Calculated properties

When the gas-phase dissociative ionization e⁻ + Mo(CNMe) → Mo⁺ + CNMe + 2 e⁻ (CNMe: methyl isocyanide) is calculated with B2GP-PLYP-D3(BJ)//ωB97X-D3(BJ) (remark: not checked against measurements; a ground state's spin is unsure; spin-contaminated), the 0 K thermochemical threshold energy is 7.60 eV.

We ran a collision-limit estimate on r2SCAN-D4//PBE0-D3(BJ) with Lindemann falloff on the gas-phase reaction CH2NH → CHNH + H (remark: not checked against measurements) and found that its common logarithm of an upper bound to k in s⁻¹ at 300 °C, N2 bath gas at 100 Pa is -21.7.

When substitutional Si_(1−x)Te_x (Fd-3m, x = 3.12%, [Te] = 1.5×10²¹ cm⁻³) (periodic dopants in charge state q = 0, undoped lattice parameters from r2SCAN, w/o SOC) is calculated with TASK on r2SCAN geometries (remark: not checked against measurements), the ratio of free-electron concentration to dopant concentration is 2.

When gaseous Al(C2H5)F2 is calculated with ωB97X-D3(BJ), the dipole moment is 2.34 D.

We ran RPBE//PBE0-D3(BJ) on the gas-phase reaction CH3NCHC(CH2)OH → CH2C(OH)CHN + CH3 and found that its ΔH_298K of reaction is 301.4 kJ mol⁻¹.

When vacancy-mediated Ru diffusion in V2AlC (vanadium aluminum carbide) (space group No. 194) (substitutional on the Al site, paired with V_Al) is calculated with RPBE on r2SCAN geometries (remark: not checked against measurements; activation energies built on it missed their lab check), the migration energy in the (001) plane is 1.02 eV and the highest saddle-point energy for solute jumps, relative to the most stable solute–vacancy pair is 1.02 eV.

We ran ωB97M-V//ωB97X-D3(BJ) on the gas-phase ion-pair formation e⁻ + Ir(acac)(CO)2 → Ir(CO)2⁺ + acac⁻ + e⁻ (acac: acetylacetonato) (remark: not checked against measurements; a ground state's spin is unsure) and found that its 0 K thermochemical threshold energy is 10.13 eV.

We ran DFT-r2SCAN on an O atom (bonded to 2 In and 1 Zn; 2.69 Å from the defect) at an O vacancy holding one H (charge +1; as H on metal; the missing O was bonded to 2 In and 1 Zn; nearest metals Zn at 1.9 Å, In at 1.9 Å, In at 2.1 Å, Zn at 3.4 Å and Zn at 3.5 Å) in amorphous oxide of In and Zn in the atomic ratio 1:1 (remark: not checked against measurements; a learned potential made the glass; without the cell's charged background, about 0.2 eV higher per unit of positive charge; with the core hole its sign may differ) and found that its O 1s binding energy shift without final-state effects, relative to the O average in the defect-free film is -0.01 eV and its initial-state O 1s core-level shift (CLS) from the same atom's binding energy in the pristine structure is 0.39 eV.

We ran r2SCAN on r2SCAN+rVV10 geometries on a surface Ta atom (bonded to 5 N, and to C of the adsorbate; 0.5 Å below the adsorbate-free surface's top heavy atom) beside reacted acetylacetone (enol) (split into C5H7O (on Ta) and OH (on Ta)) on bare cubic TaN(100), distorted (coverage 0.65 per nm²) (remark: the thin slab distorts; the surface is metastable, as it has a lower form; other products may be lower) and found that its Bader atomic charge q(Ta) in the electronic ground state is 1.88 e and its Bader charge on Ta in the core-hole state, including the charge of the hole is 1.38 e.

When the reaction [C4H9S]* + Ru(tmm)(CO)3 → [C4H9S]Ru(tmm)(CO)2* + CO (Ru(tmm)(CO)3 = tricarbonyl(trimethylenemethane)ruthenium) at a full inhibitor layer of butanethiol (bound by BuSH + OH* → C4H9S* + H2O; 5.2 per nm²), less one molecule per cell, on a-InGaZnO4 slab with 6.9 surface OH per nm² (1.16 nm² supercell) is calculated with HSE06-D3(BJ)//r2SCAN+rVV10 (remark: not checked against measurements; an unconfirmed saddle; one patch of a glass that a learned potential made; the slab has a lower form), the ΔETS (vs. separated reactants) is 1.84 eV and the ETS − EIS, with the adsorbed state as initial state (IS) is 2.33 eV.

We ran RPBE//rev-vdW-DF2 on C2H6_ad → 2 CH3_ad on Mo(321) (remark: the reactant is unbound in this method, so this means little) and found that its barrier height from the adsorbed reactant to the transition state is 1.78 eV.

We ran r2SCAN+rVV10 on polar orthorhombic (Pca21) HfO2 with Er on 6.25% of the cation sites and compensating vacancies on 1.56% of the O sites ((111) film at -2% biaxial strain, one quasi-random Hf30Er2O63 cell, single domain, axis 1 the long one and 3 along the polarization as counted from fluorite) (remark: not checked against measurements) and found that its second-order elastic constant C11 is 434 GPa, its second-order elastic constant C22 is 414 GPa, its second-order elastic constant C33 is 403 GPa, its second-order elastic constant C23 is 143 GPa, its second-order elastic constant C13 is 145 GPa and its second-order elastic constant C12 is 184 GPa.

We ran RPBE on TiN (titanium nitride) (space group No. 225) (pure shear stress on the (001) plane in the [100] direction) (remark: not checked against measurements) and found that its engineering shear strain at peak shear stress is 28 %.

We ran PBE0-D3(BJ)//ωB97X-D3(BJ) on the gas-phase DI process e⁻ + WOCl4(AsH3) → 2e⁻ + WOCl4⁺ + AsH3 (remark: not checked against measurements) and found that its 0 K thermochemical threshold energy is 10.62 eV.

We ran DFT-HSE06 on interstitial Pd in Si2ON2 (space group Cmc21) and found that its distance between Pd and its nearest neighbor N in the +2 charge state is 2.07 Å, its distance between Pd and its nearest neighbor N in the +1 charge state is 2.27 Å, its distance between Pd and its nearest neighbor N in the 0 charge state is 2.45 Å and its distance between Pd and its nearest neighbor Si in the -2 charge state is 2.28 Å.

When As on Si's site next to a vacancy of Si in 4H-SiC (space group P63mc) (4H polytype, charge -1, spin 1, on the quasi-cubic site of Si and the quasi-cubic site of Si, about C1 symmetry, nucleus: C with 3 Si at 1.83 to 1.85 Å, 3.4 Å from the atom with the most spin) is calculated with r2SCAN on HSE06 geometries, the N↑ − N↓ in the atom's Voronoi cell is 0.647 electrons.